{"formula": "CdNaBS₃", "sg": "Cc, #9", "case": "wavelength: 1550", "xc": "crystal optics for second-harmonic generation (r²SCAN's bands, shifted to HSE06's gap)", "birefringent walk-off at the best phase-matching orientation for a 1550 nm pump [°]": 6.2, "optical anisotropy Δn (1550 nm)": 0.272, "shortest wavelength generated by phase-matched frequency doubling [nm]": 342}